First-principles data

| Compound | Symmetry | Case | Theory | Calculated band-gap energy [eV] | experiment |
|---|---|---|---|---|---|
| NbSeTe | - | nanosheet | r2SCAN meta-GGA | 0.00 | - |
| C₁₈H₈N₄O₂ | C2/m | under an applied pressure of 1 GPa | DSH | 3.49 | - |
| Hf₃Pt₂NiSi₃ | P3m1 | - | HSE06 hybrid DFT | 1.22 | - |
| Pd₂AuBi₄ | R3̄m | - | DFT-LDA | 0.00 | - |
| V4Mo3Cu | P4/mmm | - | DFT (PBEsol) | 0.00 | - |
| Mg₂ZnCdO₄ | P1 | P1 configuration | B1WC | 3.05 | - |
| Bi₂WO₆ (bismuth tungsten oxide) | C2/m | ε_[010] = -3%, uniaxial | GW (G0W0@r2SCAN) | 3.15 | - |
| PtV₂S₂Se₄ | C2/m | - | r2SCAN+D3(BJ) | 0.00 | - |
| Mo2PtS6 | P-3m1 | - | PBEsol+DMFT | 0.00 | - |
| AlB2-type niobium diboride | - | (101̄0)-plane biaxial strain: +3.6% | HSE06 hybrid DFT | 0.00 | unstrained NbB2 (AlB2 type, P6/mmm): band gap = 0 eV (a metal, no gap) |
| NiCu₃ | Pmm2 | - | OFR2 | 0.00 | Cu0.75Ni0.25 (alloy, Fm-3m): band gap = 0 eV (metallic, no gap) |
| La4SbP2Se | P2/m | on the lattice of La4AsP2Se | HSE06 hybrid DFT | 0.00 | - |